Calculated properties

1. 2H-molybdenum diselenide, Gd substitutional on Mo: r2SCAN+rVV10 with HSE06 band edges (remark: a charge may not be stable; this method missed its lab check) lowest stable charge -3 e